With AM05, we obtain for a Bi_Se center in Cs₂SeF₂Cl₄ (I4/mmm, tetragonal) (1 in 4) a net spin moment of the cell of 0.979 μB and a largest spin moment on one atom of 0.144 μB.